DFT results

Sc2Se2S (space group C2/m), Fe on Sc's site, site 4g at 0 0.34 0 | r2SCAN with HSE06 band edges | emission bandwidth at 300 K for hole capture by a center of charge -1 0.33 eV